First-principles data

Compound & Symmetry & Case & Functional & Result \\
\hline
LaPd$_{2}$Sb$_{2}$ & P4/nmm & - & DFT (r2SCAN) & density of states within about 0.2 eV of the Fermi level 0.348 states/eV per atom \\
Zr$_{4}$InGeN$_{2}$(11$\bar{2}$0) slab & P$\bar{6}$m2 & 4.9 Å film & r²SCAN+SOC & density of states within about 0.2 eV of the Fermi level 0.665 states/eV per atom \\
Sr$_{3}$PdSn$_{3}$Bi$_{2}$ & - & (10$\bar{1}$0)-oriented film, about 14 Å thick (on the ordered crystal's own axes) & hybrid DFT (HSE06) & density of states within about 0.2 eV of the Fermi level 0.259 states/eV per atom \\
Cd$_{4}$SnS$_{3}$Te$_{2}$ & R3m & - & DFT-PBEsol & density of states within about 0.2 eV of the Fermi level 0.181 states/eV per atom; shear modulus (Hill average) 25.60 GPa; Young's modulus (Hill average) 68.11 GPa; elastic constant C11 99.15 GPa; elastic constant C12 51.43 GPa; elastic constant C13 51.18 GPa \\
Pd2Au & C2/c & (001) surface, 9.2 Å film & DFT (LDA) & density of states within about 0.2 eV of the Fermi level 1.791 states/eV per atom \\
BaZnAl$_{3}$ & I$\bar{4}$m2 & - & DFT (r2SCAN) & density of states within about 0.2 eV of the Fermi level 0.337 states/eV per atom \\
InSe & - & (001)-oriented film, about 9 Å thick, with Ga for the outermost In & DFT (r2SCAN) & density of states within about 0.2 eV of the Fermi level 0.385 states/eV per atom \\
Ti$_{2}$InN(11$\bar{2}$0) slab & R3m & 7.6 Å film & DFT (LDA) & density of states within about 0.2 eV of the Fermi level 0.785 states/eV per atom \\